DFT results

compound & symmetry & system & method & remark & result \\
\hline
wurtzite-type GaN with zinc substituted on 16.7% and hafnium on 16.7% of the cation sites & - & (0001) growth plane, 0% biaxial strain, disorder represented by a single quasi-random Ga32Zn8Hf8N48 supercell & r2SCAN & not checked against measurements & kt² 6.2 % \\
hexagonal Ru & P63/mmc & jump of one solute Mg atom into a neighboring Ru vacancy, 2.64 Å hop along (0.33, 0.67, 0.5) in fractional coordinates & RPBE + a wind-force scattering model & the same calculation in r2SCAN missed its lab check; its sign is often wrong in transition metals & electron-wind coefficient K = Z*_wind ρ for current along the jump (negative for a push along the electron flow) 43 μΩ·cm \\